stack with a mixed oxide of aluminum (50%) and scandium (50%) between amorphous SiO2 and amorphous HfO2 by r²SCAN (remark: a learned potential made the glass) -> shift in threshold voltage -0.108 V, thickness increase 2.04 Å, energy relative to the crystalline oxide, normalised per cation 0.355 eV